| crystal | space group | case | theory | remark | result |
|---|---|---|---|---|---|
| lanthanum palladium oxide (LaPdO4) | P-1, no. 2 | - | DFT-HSE06 | doubtful: the run may have ended in a false, metastable or unconverged electronic or spin state | ΔE_f -1.5 eV atom⁻¹ |
| BaSiTe3 | C2/m, no. 12 | - | DFT-PBEsol | doubtful | ⟨ε_∞⟩ 9.992; long-wavelength refractive index n_∞ averaged over polarisation directions 3.161 |
| hafnium zirconate | Pmn2_1, no. 31 | -1.5% uniaxial strain along [100] | DFT-PBEsol | - | volume per atom 10 Å^3/atom |
| lithium indium gallium selenide (Li2InGaSe4) | I-4, no. 82 | - | DD-r2SCANH | - | calculated lowest direct band-gap energy E_dir 3.427 eV |